First-principles data

HSE06 hybrid DFT gives Mg25Mn2Se27 [R3m] (far pair) a d_min(Mn–Mn) of 7.289 angstrom.

r2SCAN meta-GGA gives Fe₄MnSi₇ [C2/m] (distant dopant pair) a d_min(Mn–Mn) of 3.152 angstrom.

r2SCAN meta-GGA gives Mg4MnNi7 [P2/m] (far pair) a d_min(Mn–Mn) of 4.793 angstrom.

r2SCAN meta-GGA predicts that Hg₇MnS₈ [P4̄m2] (distant dopant pair) has a d_min(Mn–Mn) of 5.882 angstrom.